Computed values

[rev-vdW-DF2] Si(110) with adsorbed H covering the rest of the surface, band of the antisymmetric Si-Cl stretch of Cl bonded to Si (one mode per cell) at the reacting site after the step SiH2Cl2(g) → SiHCl2* + H* (at two bonded surface atoms (bare Ge and bare Ge)), 1.3 nm² cell (remark: the product may have lower forms): vibrational frequency in the harmonic approximation = 531 1/cm